{"formula": "TiP-type HfAs", "xc": "the bands' velocities (r²SCAN, with PBEsol's spin-orbit correction)", "plasma energy ħω_p calculated with r2SCAN, including any SOC shift [eV]": 2.65}
{"formula": "W₂HfO₈", "sg": "P3̄m1", "xc": "DFT-HSE06", "magnetic moment per atom [μ_B/atom]": 0.00}
{"formula": "Ca₃YMn₃O₁₅B₄", "sg": "Pm", "xc": "r²SCAN+U", "calculated bandgap energy [eV]": 1.62}
{"formula": "K2Se5", "sg": "P212121", "case": "start: r²SCAN", "xc": "G₀W₀@r²SCAN", "lowest direct r2SCAN+G0W0 bandgap [eV]": 1.93, "energy of the minimum direct gap above E_g in r²SCAN-based G₀W₀ [eV]": 0.04}
{"formula": "Cu₄KSb₂", "sg": "R3̄m", "xc": "Meep, on r²SCAN+rVV10", "wire-grid polarizer extinction ratio at 248 nm [dB]": 22.8, "wire-grid transmission for the passed polarisation at 248 nm [%]": 44}
{"formula": "ScBiCa₂O₆(1 0 0) surface", "sg": "P2₁/c", "xc": "DFT-r2SCAN", "surface energy [J m-2]": 1.21}
{"formula": "rhombohedral GeSe", "sg": "R3m", "xc": "r²SCAN+D4 with the gap of HSE06, with independent particles", "k (film, λ = 248 nm)": 2.86, "film refractive index at 248 nm": 1.59}
{"formula": "AlTa₃(1 1 0) surface", "sg": "Cmcm", "xc": "DFT-r2SCAN", "vacuum work function [eV]": 4.16}
{"formula": "In₂Sr₂O₅", "sg": "Pbcm", "xc": "DFT-r2SCAN", "magnetic moment per atom [μ_B/atom]": 0.00}
{"formula": "Nb₃InN₄", "sg": "Pm3̄m", "case": "wavelength: 800, thickness: 10", "xc": "PBEsol, from the optical spectrum", "plasma frequency of the conduction electrons [eV]": 7.34}
{"formula": "ZnCo₄(1 2 1) surface", "sg": "I4/m", "xc": "DFT-r2SCAN", "vacuum work function [eV]": 4.86}
{"formula": "AgInSeS", "sg": "Cc", "xc": "r²SCAN+rVV10", "bulk modulus [GPa]": 52}
{"formula": "ZrY₂N₃", "sg": "P3̄m1", "xc": "DFT-r2SCAN", "bulk modulus [GPa]": 200}
{"formula": "In₅La₃O₁₂", "sg": "Pm", "xc": "r²SCANh", "static ε_r": 24.6}
{"formula": "In₃AsS₃", "sg": "Cm", "xc": "DFT-HSE06", "electron complexity factor (HSE06)": 1, "minimum eigenvalue of the electron effective mass tensor at the HSE06 level [m₀]": 0.14, "m_e* (HSE06, heaviest direction) [m₀]": 0.22, "smallest HSE06 direct gap between the first and second conduction bands near the band edge [eV]": 1.05, "assured electron Fermi-surface complexity factor N_v*K* at the HSE06 level": 1, "assured electron density-of-states effective mass (HSE06) [m₀]": 0.16}
{"formula": "TaSnS₂", "sg": "P6₃/mmc", "xc": "r²SCAN, from the Fermi surface", "directionally averaged Drude plasma energy [eV]": 4.34}
{"formula": "Co₅Mn₆Ge", "sg": "P3m1", "xc": "DFT-r2SCAN", "atomic volume [Å³/atom]": 12.0}
{"formula": "Y3GaSe2", "sg": "Immm", "xc": "DFT-r2SCAN", "density ρ [g/cm3]": 5.55, "decomposition energy (negative if stable) [meV/atom]": 2, "E_coh per atom [eV/atom]": 5.03, "DOS at E_F [per eV per atom]": 0.19}
{"formula": "Ni₃Ta₂Si Laves phase", "xc": "DFT-PBEsol", "bulk modulus [GPa]": 248}
{"formula": "NdMgGa", "sg": "P-62m", "case": "(11-21) surface", "xc": "DFT-r2SCAN", "surface energy [J m-2]": 1.09}
{"formula": "La₃SiN₄F", "sg": "Pnma", "xc": "DFT-HSE06", "calculated minimum direct band gap [eV]": 3.14, "calculated energy gap including spin-orbit interaction [eV]": 3.03}
{"formula": "Ag₂SrGeSe₄(0 1 0) surface", "sg": "I222", "xc": "DFT-r2SCAN", "surface energy [J m-2]": 0.24}
{"formula": "HgPdP2O7", "sg": "C2/c", "xc": "r²SCAN+rVV10", "bulk modulus [GPa]": 47}
{"formula": "AuSb(101̄1) surface", "sg": "P6₃/mmc", "xc": "DFT-r2SCAN", "surface energy [J m-2]": 0.43}